Calculated properties

Crystal	Space group	Case	Method	Remark	Lowest optical phonon frequency at Γ (imaginary shown as negative) [1/cm]
SnPb4S2Te3	I4mm	-	PET-OMAD-S (machine-learned potential)	-	-67.21
lithium hexafluoroplumbate	R3	-	PBEsol+D3	-	126.2
C8H6Se2	P2_1/c	using the C8H6S2 cell parameters	MACE-MPA-0+D3(BJ) (machine-learned potential)	-	34.72
Pt2Al3	P-3m1	-2.4% uniaxial strain along [0001]	MEAM (force field)	-	143.5
ScZn2AgSe4	Pm	-	GGA-PBEsol	-	15.70
GaAl3P3Bi	R3m	-	GFN1-xTB (tight binding)	-	60.19
CdAgSbS4	I-4	-	DFT-LDA	doubtful: it relaxed to a cell whose proportions differ from the given one's by over 8%	50.57
Cd5ZnS3Se3	P3m1	-	SevenNet-l3i5 (machine-learned potential)	-	22.76
FeNaRb2H6	P-3m1	-	SevenNet-0 (machine-learned potential)	-	53.14
Ag7AuIn2Sb	Cm	-	MACE-MPA-0 (machine-learned potential)	-	47.39
C18H12Cl4	P-1	-	rVV10	doubtful: the cell isn't fully relaxed	47.76
MoTi3	Cmcm	-	EAM (force field)	-	71.22